cleavage of fluorine from surface-bound SiFN(CH3)2, with SiN(CH3)2 and F both staying adsorbed, on C54-TiSi2(111) terminated by silicon was studied in rev-vdW-DF2, where its Si-F distance in the transition state (breaking bond) equals 2.34 Å, its magnitude of the transition state's imaginary frequency (rigid slab) equals 118 cm-1, its net Bader charge on the adsorbate in the transition state equals -0.61 e and its zero-point correction to the forward barrier equals -0.04 eV.
fluorine loss from adsorbed SiClF3 (SiClF3* → SiClF2* + F*) on the Ni/Si-terminated NiSi(010) slab with bulk axes b < a < c was studied in rev-vdW-DF2, where its Si-F distance in the transition state (breaking bond) equals 1.70 Å, its magnitude of the transition state's imaginary frequency (rigid slab) equals 128 cm-1, its net Bader charge on the adsorbate in the transition state equals -0.39 e and its zero-point correction to the forward barrier equals -0.04 eV.
Within rev-vdW-DF2, the decomposition of surface-bound SiF3 to surface-bound SiF2 and fluorine adatom on Ru(0001) is found to have a Si-F distance in the transition state (breaking bond) of 2.45 Å, a magnitude of the transition state's imaginary frequency (rigid slab) of 188 cm-1, a net Bader charge on the adsorbate in the transition state of -0.37 e and a zero-point correction to the forward barrier of -0.04 eV.